DFT results

Mg2HfZrO6 (space group P4/mmm) by PBEsol (remark: without LO-TO splitting) -> highest phonon wavenumber at q = 0 (without LO–TO splitting) 858 cm-1